Calculated properties

amorphous Ga-Zn mixed oxide with a molar Ga-to-Zn ratio of 1:1, O atom (neighbours Zn at 1.95 Å (which has 4 O), Ga at 1.97 Å (4 O), Zn at 2.00 Å (4 O), Ga at 2.01 Å (4 O); 2.06 Å from the defect) at an O vacancy (charge +2; the missing O was bonded to 1 Ga and 2 Zn; nearest metals Ga at 1.8 Å, Zn at 2.1 Å, Zn at 2.2 Å, Ga at 3.2 Å and Zn at 3.5 Å), broadening of 1 eV, energy axis shifted so the ZnO peak matches experiment by LAK with a full core hole on r2SCAN geometries (remark: such values missed their lab check; a learned potential made the glass) → rising-edge energy at 0.25 Mb in the O K-edge absorption spectrum 533.00 eV, spectral centroid E_c of the oxygen K-edge absorption in the range 528 to 548 eV 538.43 eV, E_peak (O K-edge XAS, peak 1 of 3) 534.2 eV, energy position of oxygen K-edge XANES peak 2 of 3 536.5 eV, O K-edge absorption peak energy (3rd of 3 peaks) 546.0 eV
amorphous Ga-Zn mixed oxide with a molar Ga-to-Zn ratio of 5:1, O atom (bonded to 3 Ga; 3.89 Å from the defect) at interstitial H (charge -1; as a hydroxyl; nearest metals Ga at 2.4 Å, Ga at 2.6 Å, Ga at 2.7 Å, Zn at 3.0 Å and Ga at 3.2 Å) by HSE06 on r2SCAN geometries (remark: such values missed their lab check; a learned potential made the glass; metals trap two of the electrons) → C_Q (e²qQ/h) of ¹⁷O 5.05 MHz
dissociation of adsorbed Al(CH₂CHCH₂)Cl into Al(CH₂CHCH₂)* and Cl* on Al-terminated Ni₂Al₃(10-11) by rev-vdW-DF2 (remark: this method puts whole depositions too far uphill) → Δ_rE for separately adsorbed species 0.00 eV
amorphous SiO₂ surface with 1.4 free OH/nm², etch step (*O)SiF3 + HF(g) + NH3(g) → *OH + NH3(g) + SiF4(g) (HF breaking the last Si-O back bond, with NH3 as the proton's relay; once the site has reacted with 2 HF), Si site, reactant r(Si-F) = 1.56, 1.57, 1.58 Å and r(Si-O) = 1.59 Å, rupture of the 1.59 Å bond, A_cell = 1.45 nm² by HSE06-D3(BJ)//r2SCAN+rVV10 with a ωB97M-V cluster correction (remark: not checked against measurements; one patch of a glass that a learned potential made; one site of one small amorphous model; the product is barely a minimum; the surface is metastable, as it has a lower form) → ΔE (separated reactants → adsorbed products) -1.01 eV, E_des (both gaseous products together) 1.11 eV
the gas-phase ligand exchange Sc(C2H5)2Br + Zn(C2H5)2 → Sc(C2H5)3 + Zn(C2H5)Br by PW6B95-D3(BJ)//ωB97X-D3(BJ) (remark: not checked against measurements) → Δ_rH(298 K) 65.6 kJ/mol
beta-trisilicon tetranitride, B–O defect pair (B_Si–O_N), N site in a shell of 3 Si, mean radius 1.73 Å, charge states 0 and -1 with net moments of 0 μB and 1 μB respectively by r2SCAN (remark: one charge is never the lowest (negative U); from an extrapolated curve; such values missed their lab check) → reorganization energy in charge state -1, from the optimized geometry of charge state 0 0.76 eV, electron–phonon coupling strength (Huang–Rhys factor) in charge state -1, from the geometry of charge state 0 10
Ga vacancy near the Al₂O₃/As-terminated In₀.₅Ga₀.₅As(001) interface, 2.4 Å into the In0.5Ga0.5As from interface 1, the upper As-terminated (001) face of In0.5Ga0.5As against Al2O3, at a site bonded to 4 As, Fermi level at the VBM of In0.5Ga0.5As, against α-Ga by HISS (remark: one site in one model; includes a wider rearrangement of the stack; not converged with the cell's size; a lower state of another sort isn't counted; a hybrid's energy for a metal is a doubtful reference; not checked against measurements) → ΔE_f, charge state 0 2.77 eV
rutile titania in #136, Au incorporated on the Ti sublattice (Au_Ti), m = 1 μB (q = 0) and 0 μB (q = -1), metastable geometry for q = 0 and -1 by HISS + one-dimensional multiphonon theory with HSE06 coupling (remark: one charge is never the lowest (negative U); depends on the cell's size; the host also self-traps holes; a lower state was found; other routes probably dominate; depends on where the coupling is taken; such values missed their lab check badly, and real capture can be far faster) → hole capture cross section by direct multiphonon emission at 300 K for the defect in charge state -1 1.3e-19 cm²
the third transition state in the aqueous cleavage of the Si-N bond of SiF3-NHSi(CH3)3 (a cluster model of SiCN) by H3PO4, 3 further explicit waters, etchant at 1 mol/L, associative path; at this point: Si-O forms by B3LYP-D4/C-PCM → r(Si–N_leaving) 1.822 Å, abs(ν_imag) 74 cm^-1, length of the partially formed Si-O bond 2.876 Å, forming bond–leaving group bond angle 175 degrees
aqueous species VO(C₆H₅O₇)(H₂O)₂⁻, distorted octahedral, doublet, ligand bound by 1 alcohol O and 2 carboxyl O, protonated at carboxyl O; ligand, in any protonation state: citrate by ωB97M-V/SMD//B3LYP-D4 with no outer waters → IAO-derived charge on the vanadium atom 1.41 e, ligand IAO charge, citrate -2.13 e, partial charge of the oxo oxygen in the intrinsic atomic orbital basis -0.60 e, mean net charge per inner-sphere water molecule in the intrinsic atomic orbital basis 0.16 e, IAO charge on the most positive H 0.440 e, electron spin population at the vanadium centre 1.10
H-Si(111) surface with each top Si atom singly terminated, etch step (*Si)SiI3 + HF(g) → *SiH + SiI3F(g) (HF breaking the last Si-Si back bond), lateral cell size: 1.15 nm² by r2SCAN+rVV10 → change in the slab's outward dipole per simulation cell on going from the unreacted surface to the saddle point -0.12 e Å, TS Hirshfeld charge (reacting F atom) -0.14 e, TS Hirshfeld charge (reacting H atom) 0.02 e, change in outward dipole moment per cell after the reaction step and removal of any gaseous product, relative to the surface before the step 0.14 e Å
Si(NH₂)(OH)₂-NH₂ + N(CH₃)₄⁺/OH⁻ reaction in water (Si–N cleavage, silicon nitride cluster model), 3 more waters included explicitly, 1 mol dm⁻³ etchant with its components already associated, proceeds associatively by ωB97M-V/C-PCM//B3LYP-D4 (remark: this method missed its lab check; in ωB97M-V/SMD it lies below a neighboring minimum, so is no barrier from that side) → Gibbs energy of the third activated complex (breaking of the Si-N bond and transfer of H) minus that of the separated reactants at 25 °C 0.7 kJ/mol
gas-phase dissociative ionization e⁻ + Pt(MeCp)Me2(NH2) → Pt(MeCp)Me(NH2)⁺ + CH3 + 2 e⁻ by B2GP-PLYP-D3(BJ)//ωB97X-D3(BJ) (remark: not checked against measurements) → thermochemical threshold E_th(0 K) 7.97 eV
baddeleyite-type hafnium dioxide, Ba–F defect pair (Ba_Hf–F_O), -1 charge state, on the oxygen site with 3 hafnium neighbors between 2.04 and 2.14 Å by r2SCAN → q_Bader(O) for one atom 4.7 Å from the defect center -1.33 e, q_Bader(O) for one atom 5.0 Å from the defect center -1.29 e
two-step Ru(C₆H₆)(1,3-CHD) → NH₃ dosing sequence for thermal atomic layer deposition of Ru on the (10-11) face of Ru, doses: 10 Pa for 2 s then 100 Pa for 10 s, with 5 s purges, chd: 1,3-cyclohexadiene by a mean-field microkinetic model on rev-vdW-DF2 (worse than guessing on published processes) (remark: this model missed its lab check; the model has no sink for the precursor's carbon, so any that stays limits growth; no sign that the precursor is stable; rests on which adsorbates are assumed to crowd each other; the precursor may go on decomposing, so the real window may end far lower; the film may be impure) → upper bound of the ALD temperature window, 50–400 °C scan 400 °C
(0001) face of wurtzite-structure ZnO after hydroxylation, carrying 5.6 OH bridges per nm², O atom (in OH; bonded to H, and to 3 Zn of the surface) of reacted HCOOH (split into OH (on Zn) and CHO (on O and Zn)), adsorbed at a surface density of 0.92 × 10¹⁴ per cm² by r2SCAN ΔSCF on r2SCAN+rVV10 geometries (remark: the slab has an unscreened polarization field; other products may be lower) → final-state relaxation term in BE(O 1s) − BE(substrate O 1s) 1.08 eV